First-principles data

Task: estimate the mBEEF result for ScBi₃Se₄Cl₄ (space group #8) (remark: doubtful: it includes the strain energy of another functional's geometry).
Answer: energy of mixing from BiSeCl and ScSeCl in the P63mc structure -15.13 meV/atom